r2SCAN+D3(BJ) gives SnSbSe3 (R-3, rhombohedral) a median energy of the optical transitions of 3.105 eV.
PBEsol predicts that 2H-SiC (P63mc, hexagonal) has a median energy of the optical transitions of 7.116 eV.
DSH predicts that Mo4Bi3YN12 (C2, monoclinic) has a median energy of the optical transitions of 4.976 eV.
HSEsol gives SnZn2Se4 (P-42m, tetragonal) a median energy of the optical transitions of 5.750 eV.
PBEsol gives ordered Si0.5Ge0.5O2 (I-4, tetragonal) a median energy of the optical transitions of 11.19 eV and an energy of mixing from SiO2 and GeO2 in the I-42d structure of 12.33 meV/atom.
r2SCAN+rVV10 gives CuCoC8N12 (Cmmm, orthorhombic) (remark: not the ground state) a median energy of the optical transitions of 6.991 eV.
HSE06 predicts that Ir4As4TeSe3 (R3, rhombohedral) has a median energy of the optical transitions of 4.918 eV and an energy of mixing from IrAsTe and IrAsSe in the P213 structure of 22.45 meV/atom.
B3LYP predicts that Si2AsNO (P21) has a median energy of the optical transitions of 7.327 eV.
r2SCANh predicts that SnIrTiNa (F-43m, cubic) has a median energy of the optical transitions of 3.775 eV.
HSE06 predicts that CuRb5O2Te (P4/mmm, tetragonal) has a median energy of the optical transitions of 7.071 eV.
HSE06 gives CuBC4N4 (P-43m, cubic) a median energy of the optical transitions of 9.537 eV.
QSGW predicts that cubic BAs has a median energy of the optical transitions of 6.437 eV.
HSE06 gives ordered MgTe0.75Se0.25 (Pm-3m, cubic) a median energy of the optical transitions of 5.464 eV and an energy of mixing from MgSe and MgTe in the Fm-3m structure of 40.05 meV/atom.
M11 predicts that AgLiCs2Br3Cl (P4mm, tetragonal) has a median energy of the optical transitions of 15.32 eV.
HSE06+BSE gives SnIn2SiO6 (P31m, trigonal) a median energy of the optical transitions of 6.563 eV.
HSE06 gives Mg8N4H3F (R-3m, rhombohedral) a median energy of the optical transitions of 7.486 eV.